r2SCAN+rVV10//rev-vdW-DF2 gives the elementary step CH$_{2}$NH* → CH$_{2}$N* + H* on the Si-terminated (011) surface of PtSi (axes b < a < c) (remark: not checked against measurements) a reaction energy (each species adsorbed separately) of 0.21 eV. r2SCAN+rVV10//rev-vdW-DF2 gives PF$_{3}$ on the Co/Si-terminated CoSi(100) surface at an initial Si adatom coverage of 15.4 nm⁻² (slab cell with a surface area of 1.17 nm²) (remark: the same calculation in rev-vdW-DF2 missed its lab check on clean surfaces; the slab's lower magnetic state isn't used) an adsorption energy (negative if bound) of -0.53 eV and a change in adsorption energy from the clean surface (positive if weaker) of 1.69 eV. r2SCAN+rVV10 gives tetrakis(dimethylamido)hafnium adsorbed on a full inhibitor layer of iodoethane (bound by EtI → C2H4* + I* + ½ H2; 2.5 per nm²) on bare Ru(0001) (1.57 nm² cell) (remark: not checked against measurements) a molecular adsorption energy (negative if bound) of -1.01 eV. r2SCAN+rVV10 predicts that single Re atom on freestanding 1H-WS$_{2}$ monolayer with one S vacancy in the top S layer (adsorption from the upper side, relaxed) (remark: this method missed its lab check) has a height above the sheet's mid-plane of 1.88 Å. r2SCAN+rVV10 predicts that a surface Ge atom (bonded to 2 Ge and Si; 0.2 Å above the adsorbate-free surface's top heavy atom) beside reacted 1,3-dimethylimidazol-2-ylidene (turned into C5H9N2 (with H from the slab, with no bond to the surface)) on Si$_{0.5}$Ge$_{0.5}$(100)(2×1) surface with one hydrogen atom bonded to each end of every dimer (θ = 0.82 nm⁻²) (remark: one random arrangement of the alloy; other products may be lower) has a shortest bond length Ge-Ge of 2.47 Å, a longest bond length Ge-Ge of 2.48 Å and a bond length Ge-Si of 2.48 Å. HSE06 predicts that an O vacancy capturing one H in amorphous In-Ga-O (In:Ga = 1:2) (remark: a learned potential made the glass; not checked against measurements) has a standard deviation over sites of the reaction energy per H of filling the vacancy from H2 gas (charge 0 when empty and +1 when filled, Fermi level at the conduction band minimum) of 0.36 eV and a standard deviation over sites of the reaction energy per H of filling the vacancy from H2 gas (charge +2 when empty and +1 when filled, Fermi level at the conduction band minimum) of 0.62 eV. r2SCAN+rVV10 gives XeF$_{2}$ adsorbed on a bare anatase TiO$_{2}$(101) slab (molecularly adsorbed at 0.86 per nm²) (remark: not checked against measurements; at best metastable, as a reacted form is lower in r2SCAN+rVV10) an adsorption energy (negative if bound) of -0.85 eV. HISS predicts that interstitial Ir in α-Al2O3 [R-3c] (net spin 0 μB at charge +3 and 1 μB at charge +2, in a metastable form at charge +3) (remark: the same atoms are lower as another defect; such values missed their lab check) has a relaxation energy (charge +3, from the geometry of charge +2) of 2.04 eV, a Huang Rhys factor (charge +3, from the geometry of charge +2) of 27, an effective phonon energy (charge +3, along the +3/+2 configuration coordinate) of 70 meV, a relaxation energy (charge +2, from the geometry of charge +3) of 2.05 eV, a Huang Rhys factor (charge +2, from the geometry of charge +3) of 30 and an effective phonon energy (charge +2, along the +3/+2 configuration coordinate) of 63 meV. PBEsol on r2SCAN geometries predicts that Cu diffusing by the vacancy mechanism in hexagonal niobium mononitride (NbN) [P-6m2] (substitutional on the Nb site, paired with V_Nb) (remark: not checked against measurements) has a solute-vacancy binding energy (positive if they attract) of 0.37 eV. ωB97X-D3(BJ) gives gaseous Nb(NH2)5⁺ (doublet, cation of: pentaamidoniobium) a Hirshfeld charge on the Nb atom of 0.96 e, a least positive Hirshfeld charge on one amido ligand of -0.08 e, a most positive Hirshfeld charge on one amido ligand of 0.24 e, a Hirshfeld spin population on the Nb atom of -0.02, a lowest Hirshfeld spin population on one amido ligand of 0.00 and a highest Hirshfeld spin population on one amido ligand of 0.91. r2SCAN gives an O atom (bonded to 2 Ga and 2 Zn; 2.68 Å from the defect) at an O vacancy (charge 0; the missing O was bonded to 3 Ga; nearest metals Ga at 1.5 Å, Ga at 1.7 Å, Ga at 2.7 Å, Zn at 3.1 Å and Zn at 3.2 Å) in gallium zinc oxide (amorphous, 1 Ga per 1 Zn) (remark: not checked against measurements; a learned potential made the glass; with the core hole its sign may differ) an initial-state O 1s binding-energy shift (relative to its element's mean in the defect-free film) of 0.52 eV and an initial-state O 1s binding-energy shift (relative to the same atom without the defect) of -0.18 eV. PBE0-D3(BJ)//ωB97X-D3(BJ) gives the gas-phase dissociative electron attachment e⁻ + ZnEt(NHtBu) → ZnEt + NHtBu⁻ (remark: not checked against measurements) a thermochemical threshold energy at 0 K of 2.55 eV. scalar-relativistic ωB97M-V gives a pair of neutral Cr and Co atoms in vacuum (zero of energy at infinitely separated atoms, lowest electronic state obtained) (remark: not checked against measurements) an interaction energy (1.8 Å apart) of 1.034 eV and an interaction energy (2 Å apart) of -0.177 eV. HSE06 + transition-state theory with a kT/h prefactor predicts that DB_N (back bonds to two Si) near the Si(110)/SiO$_{2}$ interface (nitrided SiO$_{2}$) (0.3 Å into the amorphous SiO2 from interface 2, total charge +1, reaction: among the atoms of N-H + H on an anion, a step that breaks Si-Si, Si-H, Si-H and N-H and forms Si-N, Si-Si and H-H) (remark: one path at one site in one model; a more direct path may be much lower; not checked against measurements) has a log10 of the zero-point-corrected forward rate per second (at 125 °C) of -11.2, a log10 of the zero-point-corrected forward rate per second (at 400 °C) of -1.1, a log10 of the zero-point-corrected reverse rate per second (at 125 °C) of -8.4 and a log10 of the zero-point-corrected reverse rate per second (at 400 °C) of 0.6. r2SCAN with HSE06 band edges predicts that the N$_\text{i}$ defect in C-type dysprosium(III) oxide (remark: a lower state may be missing; the host's gap may be too narrow; 4f levels left out) has a transition level above valence band (+3/+2) of 0.74 eV, a transition level below conduction band (+3/+2) of 4.71 eV, a transition level above valence band (+2/0) of 1.87 eV, a transition level below conduction band (+2/0) of 3.58 eV, a transition level above valence band (0/-1) of 2.91 eV and a transition level below conduction band (0/-1) of 2.54 eV. scalar-relativistic LDA gives a pair of neutral Re and Pb atoms in vacuum (zero of energy at infinitely separated atoms, lowest electronic state obtained) (remark: not checked against measurements) an interaction energy (0.45 Å apart) of 8042.3 eV, an interaction energy (0.5 Å apart) of 5576.7 eV, an interaction energy (0.6 Å apart) of 2883.6 eV, an interaction energy (0.7 Å apart) of 1607.2 eV, an interaction energy (0.8 Å apart) of 935.7 eV and an interaction energy (0.9 Å apart) of 564.1 eV.